Calculated properties

Ca-doped polar orthorhombic HfO2 (Pca2₁) with Ca on 3.12% of cation sites and charge-compensating vacancies on 1.56% of O sites, (001) film at +3% biaxial strain, one quasi-random Hf31CaO63 cell, uniform polarization reversal with oxygen crossing the cation planes, through Pbcm by DFT-LDA (remark: not checked against measurements) → energy barrier for polarization reversal 154.2 meV per formula unit, total energy change on polarization reversal with the dopant configuration frozen -0.1 meV per formula unit, ferroelectric polarization Ps along c, half of the total reversal 2P_s 68.8 μC/cm²